{"formula": "W4S3Se5", "sg": "Pm", "xc": "PET-MAD-S 1.6+D3(BJ) (machine-learned potential)", "cell volume per atom [A^3/atom]": 20}
{"formula": "Al5PAs2Sb2", "sg": "I-4m2", "xc": "r2SCAN", "harmonic mean of the directional hole effective masses [m_e]": 0.251, "polycrystalline shear modulus in the Voigt-Reuss-Hill approximation [GPa]": 40.26, "VRH Young's modulus [GPa]": 101.1, "elastic modulus C11 [GPa]": 131.0, "elastic modulus C12 [GPa]": 26.17}
{"formula": "PtNO2F6", "sg": "Cmmm", "case": "-0.8% uniaxial strain along [010]", "xc": "rev-vdW-DF2", "cell volume per atom [A^3/atom]": 13}
{"formula": "A15 Nb3Al", "sg": "Pm-3n", "case": "uniaxial strain ε = -1.5% along [001]", "xc": "HISS", "average DOS within approximately ±0.2 eV of the Fermi level [states/eV per atom]": 0.834, "strain energy [meV/atom]": -3.441, "tension-positive uniaxial stress [GPa]": 0.392}
{"formula": "ScMnPt2 intermetallic", "sg": "P4/mmm", "xc": "WC", "calculated band-gap energy [eV]": 0.0}
{"formula": "PdNi6In3Sn2 intermetallic", "sg": "P-3m1", "xc": "SevenNet-l3i5 (machine-learned potential)", "elastic modulus C44 [GPa]": 15.16, "isotropic Poisson ratio (VRH)": 0.442, "longitudinal wave speed cL in a polycrystal [km/s]": 3.886, "speed of sound (shear waves, polycrystal) [km/s]": 1.256, "Debye temperature (elastic) [K]": 171.4}
{"formula": "Fe6GaTl intermetallic", "sg": "P4/mmm", "case": "(001)-plane biaxial strain: -0.75%", "xc": "PBEsol+DMFT", "largest lasting magnetic moment of any d shell in the paramagnetic regime [Bohr magnetons]": 1.967, "instantaneous d-shell moment (maximum over sites) [Bohr magnetons]": 2.405}
{"formula": "IrAgCu2Al4 intermetallic", "sg": "P3m1", "xc": "LDA", "remark": "doubtful: it includes the strain energy of another functional's geometry", "enthalpy of formation [eV per atom]": -0.4}
{"formula": "Ga3AlBAs5", "sg": "R3m", "xc": "r²SCANh", "calculated Eg^dir [eV]": 0.782}
{"formula": "SrHg2Ga2 intermetallic", "sg": "P4/nmm", "case": "(110)-plane biaxial strain: +2%", "xc": "BEEF-vdW", "remark": "doubtful", "average DOS within approximately ±0.2 eV of the Fermi level [states/eV per atom]": 0.366}
{"formula": "CdHgSSe", "sg": "Ima2", "xc": "PBEsol+D3", "remark": "doubtful: it includes the strain energy of another functional's geometry", "enthalpy of formation [eV per atom]": -0.4}
{"formula": "NbPt", "sg": "Pnma", "xc": "r2SCAN", "remark": "without LO-TO splitting", "highest Γ-point phonon frequency [cm-1]": 234}
{"formula": "VCo3 intermetallic", "sg": "Pm-3m", "case": "(111)-plane biaxial strain: +3%", "xc": "PET-MAD-S 1.6 (machine-learned potential)", "strain energy [meV/atom]": 29.51, "average in-plane normal stress (+ tensile, − compressive) [GPa]": 14.12}
{"formula": "CaCuAs (calcium copper arsenide)", "sg": "P-6m2", "xc": "LDA", "K0 [GPa]": 77}
{"formula": "Zr3Pd3Al2Ga intermetallic", "sg": "Amm2", "case": "Amm2 chemical order, 50% hetero-pairs", "xc": "PBEsol", "enthalpy of formation [eV per atom]": -0.8}
{"formula": "Lu2O2Se", "sg": "P-3m1", "xc": "SevenNet-l3i5 (machine-learned potential)", "cell volume per atom [A^3/atom]": 16}